* h-boron nitride, H_i-B_N, at the measured lattice, charge -1: r²SCAN (remark: such values missed their lab check, which had only other elements) ΔEB(B 1s) w.r.t. perfect bulk (initial-state approx., 1 atom, 0.6 Å from defect center) -6.31 eV, ΔEB(B 1s) w.r.t. perfect bulk (initial-state approx., 1 atom, 1.4 Å from defect center) -2.10 eV, initial-state B 1s core-level binding-energy shift relative to the perfect crystal, averaged over 2 atoms 1.9 Å from the defect center -2.81 eV, ΔEB(B 1s) w.r.t. perfect bulk (initial-state approx., 1 atom, 2.6 Å from defect center) -0.57 eV, initial-state B 1s core-level binding-energy shift relative to the perfect crystal, averaged over 2 atoms 3.3 Å from the defect center -0.56 eV, ΔEB(B 1s) w.r.t. perfect bulk (initial-state approx., 1 atom, 3.4 Å from defect center) -0.93 eV